Simulation summary

* a free-standing (010) film of 4 cation layers cut from polar orthorhombic (Pca21) HfO2, polar axis c, bare: r2SCAN+rVV10 (remark: not checked against measurements; it may have no barrier to the lower form; only metastable) interlayer separation Δz between cation planes 1 and 2 (plane 1 at the surface, two-face average) 2.243 Å, interlayer separation Δz between cation planes 2 and 3 (plane 1 at the surface, two-face average) 2.697 Å
* the reaction SiClI* → SiCl* + I* on Si-terminated Mo3Si(110): harmonic transition-state theory on RPBE//rev-vdW-DF2 log10 of the forward rate coefficient in s⁻¹ at 200 °C 11.0, log10 of the forward rate coefficient in s⁻¹ at 300 °C 11.3, log10 of the forward rate coefficient in s⁻¹ at 400 °C 11.6, log10 of the reverse rate coefficient in s⁻¹ per surface site at 300 °C, for unit coverages of the reacting species 9.6
* O interstitial near the amorphous Al2O3/amorphous InGaZnO4 interface, 0.8 Å into the amorphous InGaZnO4 from interface 1, bonded to 1 O at charge +2, bonded to 1 Al + 1 Ga + 1 Zn at charge -2: DFT-HSE06 (remark: one site in one model; the defect moves or rebonds away from this site) net spin moment, q = -2 0.00 Bohr magnetons, minimum bond length at the O atom (O–Al bond), charge state -2 1.789 Å, IAO charge of the O atom, charge state -2 -0.96 e
* Ni(cyclo[C(CHCH3)CHCHCHCH])(EtCp) adsorbed on Ni/Si-terminated NiSi(111): optB88-vdW//rev-vdW-DF2 (remark: the same calculation in rev-vdW-DF2 missed its lab check; some starts fell apart, so it may be short-lived) formation energy w.r.t. Ni(s) + CH4(g) + H2(g) 11.90 eV
* N-terminated ε-TaN(10-11) covered with atomic carbon, cell cross-section 1.12 nm^2: RPBE//rev-vdW-DF2 (remark: not checked against measurements; the surface itself rearranges; lies above a mixture of thinner and denser layers in rev-vdW-DF2) average formation energy per adsorbate with respect to CH4 and H2 gases, 7.1 adsorbates/nm² 3.06 eV
* amorphous InGaZnO_x (In/Ga/Zn molar ratio 1/2/1), Zn atom (neighbours O at 1.91, 1.94, 1.97 and 1.99 Å; nearest metal Ga at 2.85 Å), defect-free, melt-quenched sample 4: r2SCAN ΔSCF (remark: not checked against measurements; a learned potential made the glass) Zn 2p XPS binding energy shift vs. the mean over Zn atoms in the defect-free film -0.24 eV
* a-GaZnO (Ga:Zn = 5:1), Ga atom (neighbours O at 1.82, 1.91 and 1.96 Å; nearest metal Ga at 3.10 Å; 2.02 Å from the defect) with the most spin in its sphere at an O vacancy holding one H (charge 0; as H on metal; the missing O was bonded to 3 Ga; nearest metals Ga at 1.8 Å, Ga at 2.0 Å, Ga at 2.1 Å, Ga at 3.2 Å and Ga at 3.4 Å): LAK on r2SCAN geometries (remark: a learned potential made the glass; it may ionize in a larger cell; this form is never the stable one in HSE06) s-projected atomic spin population (PAW sphere) 0.233 electrons, p component of the local spin magnetization in the PAW sphere 0.116 electrons, on-site d spin population (PAW sphere) -0.008 electrons
* interstitial H near the interface of amorphous SiO2 on amorphous InGaZnO4 (model 2), host a-InGaZnO4, depth from interface 2: 3.5 Å, bonded neighbors: 1 O at q = +1, 1 Ga and 1 In at q = -1: DFT-HSE06 (remark: one site in one model; not converged with the cell's size; a charge may be bound only by the small cell; its depth differs with its charge; this method missed its lab check) effective correlation energy U for defect charge q = 0 -5.92 eV
* wurtzite GaN with Gd on 16.7% of the cation sites, (0001) film at 0% biaxial strain, one quasi-random Ga40Gd8N48 cell, lowest unconstrained path found for polarization reversal in 48 formula units: DFT (LDA) (remark: not checked against measurements) polarization switching barrier 94.6 meV per formula unit
* a-InGaO (In:Ga = 1:1), In atom (neighbours O at 2.11, 2.12, 2.16, 2.18, 2.27 and 2.54 Å; nearest metal In at 3.21 Å; 4.76 Å from the defect) at an O vacancy (charge +1; the missing O was bonded to 1 In and 2 Ga; nearest metals Ga at 1.9 Å, Ga at 2.0 Å, In at 2.5 Å, In at 2.9 Å and Ga at 3.2 Å): LAK on r2SCAN geometries (remark: not checked against measurements; a learned potential made the glass; it may ionize in a larger cell; the isotropic part lacks core polarization; this form is never the stable one in HSE06) ¹¹⁵In isotropic hyperfine coupling constant 134 MHz, ¹¹⁵In A-tensor principal value (smallest by absolute value) 129 MHz, intermediate-magnitude principal value of the ¹¹⁵In hyperfine tensor 130 MHz, principal value of A(¹¹⁵In) with the largest magnitude 143 MHz
* hydroxyl-terminated α-Al2O3(0001), 15.3 bridging OH per nm², reaction O-AlMe2* + O3 → O-AlMe(OOOMe)* (oxidant's insertion; following O-H* + AlMe3 → O-AlMe2* + CH4; the grafted Al is bonded to one O and one OH of the surface), periodic surface cell, 1.37 nm²: transition-state theory on r2SCAN+rVV10 (remark: not checked against measurements; a barrierless path may exist; a lower path may exist; a spin crossing wasn't calculated; its electronic state is in doubt; one determinant describes ozone poorly; the surface has already gained unpaired spins) log10 of the surface reaction rate constant in s⁻¹, starting from the adsorbed state, at 100 °C 8.6, log10 of the surface reaction rate constant in s⁻¹, starting from the adsorbed state, at 200 °C 9.3, log10 of the surface reaction rate constant in s⁻¹, starting from the adsorbed state, at 300 °C 9.8, log10 of the surface reaction rate constant in s⁻¹, starting from the adsorbed state, at 400 °C 10.1
* the gas-phase dissociative electron attachment e⁻ + BMe2(NEtMe) → BMe2 + NEtMe⁻: B2GP-PLYP-D3(BJ)//ωB97X-D3(BJ) (remark: not checked against measurements) thermochemical onset at 0 K 4.64 eV